Compound  Space group  Case  Functional  Result
AuNi₂Y₂  No. 65  (010) face, outermost layer half a layer of Au, subsurface Y  r²SCAN  mean tensile surface stress (τ_11 + τ_22)/2 0.2 N/m
Si₂ON₂  No. 36  Rh incorporated on the Si sublattice  r²SCAN with HSE06 band edges  (3-/2-) level relative to the valence band maximum 5.12 eV; (3-/2-) level's depth below the conduction band minimum 1.48 eV